Calculations on the reaction Ge-H* + AlMe3 → Ge-AlMe2* + CH4 (ligand exchange on a hydrogen-ended surface) on Ge(100)-(2×1), with one H on each dimer atom (1.28 nm² cell) with ωB97M-V//r2SCAN+rVV10 with a CCSD(T) cluster correction (remark: not checked against measurements) yield an activation barrier relative to the adsorbed state of 1.08 eV, a TS energy vs. separated reactants of 0.46 eV, a reverse activation energy from the adsorbed products of 1.66 eV and an overall reaction barrier, maximum energy rise from any state to a subsequent state, including product desorption of 1.08 eV.